Pt4InBi12 in Im-3 | r²SCAN+rVV10 | formation energy per atom -0.2 eV/atom
CaV2O4 in R3m | r²SCAN+U | formation energy per atom -2.7 eV/atom
C15H14N2O in P21 | r²SCAN+rVV10 | formation energy per atom -0.1 eV/atom
Y2RuAl4Ge2 in I4/mmm | DFT (r2SCAN) | formation energy per atom -0.7 eV/atom